| Crystal | Space group | System | Method | Calculated bandgap [eV] |
|---|---|---|---|---|
| C2OSc8(110) | C2/m | d_slab = 16.8 Å | HSEsol | 0.00 |
| Ag3Zr2 | P4/nmm | - | GGA-PBEsol | 0.00 |
| AlInPSb(010) | Cc | d_slab = 4.2 Å | r2SCAN meta-GGA | 1.99 |
| Ba3Ge4 | Immm | (010) surface, 10.0 Å film | GGA-PBEsol | 0.00 |
| Hf4NiSi(101) | P4/mcc | d_slab = 4.0 Å | HSE06 hybrid DFT | 0.00 |
| BaLi2P2Sr | C2/m | - | HSE06 hybrid DFT | 1.61 |
| As5Sc6Se(010) | C2/m | d_slab = 17.2 Å | HSE06 hybrid DFT | 0.00 |
| chalcopyrite Sb2SiZn(110) | - | d_slab = 8.5 Å | optB88-vdW | 0.17 |